* a free-standing (101) film of 2 cation layers cut from tetragonal (P42/nmc) Hf0.5Zr0.5O2, indexed on a 3.6 × 3.6 × 5.2 Å cell, Hf and Zr in alternate planes, bare: HSE06 on r2SCAN+rVV10 geometries (remark: this method missed its lab check; the k-mesh can miss a band edge) ionisation energy I from bulk Ev at the face with higher E_vac 8.37 eV, ionisation potential from the bulk valence band maximum at the lower-vacuum-level face 8.34 eV
* free-standing (011) slab of polar orthorhombic (Pca21) HfO2 with 12 cation layers, polar axis c, bare: one-shot HSE06 on r2SCAN+rVV10 orbitals and geometries (remark: not checked against measurements; it may have no barrier to the lower form; only metastable; the k-mesh can miss a band edge) ionization potential (IP) on the positive-polarization side 4.03 eV, ionization energy of the negative polar surface 7.06 eV, χ (P⁺ surface) 1.43 eV, depth of the conduction band minimum below the vacuum level of the negative polar face 4.46 eV, calculated band gap Eg (counting any surface states) 2.60 eV
* substrate-free (100) film of beta-Ga2O3 (C2/m) made up of 4 cationic layers, indexed on a 12.2 × 3.0 × 5.8 Å cell, bare: r2SCAN+rVV10 (remark: the same calculation in HSE06 missed its lab check; the k-mesh can miss a band edge) E_vac − E_VBM(bulk) averaged over both surfaces 7.35 eV
* free-standing (011) slab of polar orthorhombic (Pca21) ZrO2 with 8 cation layers, polar axis c, with 1 × (Cl⁻ added on the positive face and H⁺ added on the negative face) per 38 Å² cell: one-shot HSE06 on r2SCAN+rVV10 orbitals and geometries (remark: this method missed its lab check; sensitive to the arrangement of H; the k-mesh can miss a band edge) IP (bulk VBM, P⁺ surface) 9.49 eV, bulk-based ionization potential (IP) of the negative polar face 6.86 eV
* substrate-free ultrathin film of anatase-type TiO2 (parent space group I41/amd, (100) orientation, 3 cation layers), bare: HSE06 on r2SCAN+rVV10 geometries (remark: not checked against measurements; it may have no barrier to the lower form; only metastable; the k-mesh can miss a band edge) two-surface average ionization energy (IE) 7.97 eV, average electron affinity (EA) of the top and bottom surfaces 4.12 eV, calculated band gap Eg (counting any surface states) 3.85 eV
* unsupported 6-cation-layer HfO2 (101) slab cleaved from the tetragonal P42/nmc phase, indexed on a 3.6 × 3.6 × 5.2 Å cell, bare, doped with 2 La for Hf and 1 O vacancy per 45 Å² cell, dopants in the second cation layer: r2SCAN+rVV10 (remark: not checked against measurements; the doped film is only metastable; the k-mesh can miss a band edge) ionisation energy I for the face near the dopant sites 5.78 eV, ionization potential on the side away from the dopants 7.15 eV, χ (dopant-side surface) 2.13 eV, E_vac − E_CBM at the far surface 3.50 eV, calculated band gap Eg (counting any surface states) 3.65 eV
* freestanding ZnO thin film with (10-10) orientation and 6 cation layers derived from the wurtzite structure (P63mc), bare: one-shot HSE06 on r2SCAN+rVV10 orbitals and geometries (remark: not checked against measurements; the k-mesh can miss a band edge) two-surface average ionization energy (IE) 7.00 eV, average electron affinity (EA) of the top and bottom surfaces 4.54 eV, calculated band gap Eg (counting any surface states) 2.45 eV